DFT results

With PBEsol+D3(BJ), we obtain for Zn$_{2}$SnO$_{4}$ (I4$_{1}$/amd, No. 141) (9 GPa) a calculated minimum direct energy gap of 1.069 eV.
Calculations on Pb$_{2}$TiSnO$_{6}$ (P4mm, No. 99) with HSE06 yield a calculated minimum direct energy gap of 3.336 eV.
Calculations on KRb₃Pt₂H₄ (P4̄m2) with r2SCAN+D3(BJ)-ATM yield a calculated minimum direct energy gap of 2.186 eV.
With HSE06, we obtain for HfZrPtSe6 (Cm) a calculated minimum direct energy gap of 1.292 eV.
Calculations on Zn$_{3}$SSe$_{2}$ (I-4m2, No. 119) with LDA yield a calculated minimum direct energy gap of 1.254 eV.
With r²SCAN, we obtain for ZnAl2HfN4 (I-42m) a calculated minimum direct energy gap of 3.717 eV.
Calculations on Zn$_{8}$SeTe$_{7}$ (P3m1, No. 156) ((10-10) biaxial strain, ε = -2%) with GLLB-SC yield a calculated minimum direct energy gap of 1.244 eV.
Experimentally, unstrained AgInTe2 (I-42d) has a smallest direct gap of 1.12 eV (300 K, absorption). Calculations on AgInTe2 (I-42d) (-0.8% biaxial strain in the (100) plane) with GW (G₀W₀@HSE06) yield a calculated minimum direct energy gap of 1.098 eV.